GGA-PBEsol gives a Ni_Cr center in monoclinic CrLiS2 (C2/m, no. 12) (1 of 8 replaced) (remark: doubtful: the moment doesn't fit the electron count, so bands are partly filled on this k-mesh) a net spin moment of the cell of 2.442 μB and a largest spin moment on one atom of 2.658 μB.